formula	space group	system	functional	remark	result
RbAg2Cl3	-	(010)-oriented film, about 8 Å thick (on the ordered crystal's own axes), with Na for the outermost Ag	HISS	-	ionization energy 6.91 eV
CoPt2Ni3	Cm	(010) surface, 6.6 Å film	HISS	-	calculated energy gap 0.00 eV
Sr3Cu4As4	#164	neutral Sr vacancy (V_Sr) (site 2 of 2), 33-atom cell, from the pure elements	optB86b-vdW	doubtful: it includes the strain energy of another functional's geometry	E_f 3.85 eV
Ni2AuGa	-	(100) film, about 9 Å thick (on the ordered crystal's own axes), with Pt for the outermost Ni	DFT-PBEsol	-	mean nearest-neighbor separation 2.483 angstrom; z_max − z_min of the atomic positions 8.511 angstrom; nearest-neighbor distance between a substituted site and the rest of the film 2.457 angstrom